According to MACE-MPA-0 (machine-learned potential), rhombohedral Ba₂BiSbO₆ ((10-10) in-plane biaxial strain of +1.6%) has an energy relative to the unstrained cell of 2.879 meV/atom and a mean in-plane stress, positive in tension of 2.368 GPa.
According to HSE06, GdErV₂O₈ (I-4m2) has a magnetic moment of 0.8 μB per atom.